DFT results

Crystal; Space group; System; Method; Remark; Result
W4C3Si; P63/mmc; In_Si, 16.7% In doping; MS-B86bl; -; near-Fermi-level density of states (DOS, window half-width ≈ 0.4 eV) 0.493 states/eV per atom
Ag2ClF2; Fddd; (001) slab, 4.7 Å thick film; PBEsol; -; near-Fermi-level density of states (DOS, window half-width ≈ 0.2 eV) 0.483 states/eV per atom
In2GaP2As; I-4m2; (100) slab, 6.1 Å thick film; MVS; -; EA 4.7 eV
Hf5AgSn3; P63/mcm; Zr_Hf (7-fold site), 1 out of 20; r2SCAN+SOC; -; near-Fermi-level density of states (DOS, window half-width ≈ 0.4 eV) 0.650 states/eV per atom
LaAg2Zn; R-3m; (11-20) slab, 9.1 Å thick film; rev-vdW-DF2; doubtful: it includes the strain energy of another functional's geometry; surface energy per unit area 1.0 J/m2
Ca10N4SeS3; P1; -; PBEsol; -; "polycrystalline shear wave velocity 3.392 km/s; ΘD (elastic) 411.8 K"
Co3Al2Si; P4/mmm; -; PBEsol; -; lowest zone-center optical phonon frequency (negative if imaginary) 153.8 1/cm
Cd3S2Se; R3; As_Se (site 2 of 2), 1 out of 4; r2SCAN; -; "unit-cell parameter a 7.278 Å; c-axis length 20.82 Å; average distance from the dopant site to its 4 nearest neighbors 2.595 Å; volume change per atom -0.153 %"